Sr2GaSbO6 (space group P21/c, No. 14) by r²SCAN shifted to the HSE06 gap -> energy at which direct absorption first reaches 1 per micrometre 3.80 eV, computed E_onset − E_g 0.55 eV, energy at which direct absorption first reaches 10 per micrometre 4.68 eV, optical absorption coefficient for vertical transitions at a wavelength of 589 nm 0.00 per μm, ideal solar cell efficiency η (thickness L = 0.5 μm, direct absorption) 0.3 %
LiGaAs2O7 (space group C2) by r²SCAN shifted to the HSE06 gap -> energy at which direct absorption first reaches 1 per micrometre 5.29 eV, computed E_onset − E_g 0.26 eV, energy at which direct absorption first reaches 10 per micrometre 6.17 eV, optical absorption coefficient for vertical transitions at a wavelength of 589 nm 0.00 per μm, ideal solar cell efficiency η (thickness L = 0.5 μm, direct absorption) 0.0 %
AgHgAlF6 (space group P-31c) by r²SCAN shifted to the HSE06 gap -> energy at which direct absorption first reaches 1 per micrometre 3.35 eV, computed E_onset − E_g 0.41 eV, energy at which direct absorption first reaches 10 per micrometre 6.44 eV, optical absorption coefficient for vertical transitions at a wavelength of 589 nm 0.00 per μm, ideal solar cell efficiency η (thickness L = 0.5 μm, direct absorption) 1.9 %
GaZrF5 (space group C2/c, No. 15) by r²SCAN shifted to the HSE06 gap -> energy at which direct absorption first reaches 1 per micrometre 5.08 eV, computed E_onset − E_g 0.52 eV, energy at which direct absorption first reaches 10 per micrometre 5.35 eV, optical absorption coefficient for vertical transitions at a wavelength of 589 nm 0.00 per μm, ideal solar cell efficiency η (thickness L = 0.5 μm, direct absorption) 0.0 %